First-principles data

According to Boltzmann equation in the hybrid HSE06, CuNiMnO4 in Imma, #74 (remark: without scattering by spins, k-mesh untested) has a ratio of the best direction's lattice thermal conductivity to the worst's at 300 K by the Boltzmann equation in HSE06 of 2.36, a lattice thermal conductivity in its worst direction at 300 K by the Boltzmann equation in HSE06 of 3.52 W/(m K), a mean lattice thermal conductivity at 300 K by the Boltzmann equation in HSE06 of 5.55 W/(m K) and a mean lattice thermal conductivity in HSE06 at 300 K in grains of 20 nm of 2.97 W/(m K).